DFT results

Formula & Symmetry & Case & Method & Volume [Å³/atom] \\
\hline
RbCuMnTe2 & I-4m2 & - & PBEsol & 27.5 \\
Ta₅W₄Mo & P4/mmm & ε_[110] = -1.5%, uniaxial & PBEsol & 16.4 \\
Ca2CrO4 & I4/mmm & - & PET-OMat-S (machine-learned potential) & 12.2 \\
Mg₂Cu₃SbO₆ & R-3c & biaxially strained by -2.4% in the (10-10) plane & MACE-MPA-0+D3(BJ) (machine-learned potential) & 11.7 \\
Bi₂S₂Se & R3m & - & r2SCAN+D3(BJ) & 27.0 \\
COS & R3m & - & r2SCAN+D3(BJ) & 20.8 \\
TiWV2C4 & C2/m & - & r2SCAN+D3(BJ) & 9.4 \\
Ag2Cu4Al & Imm2 & - & PET-OMAD-S (machine-learned potential) & 13.3 \\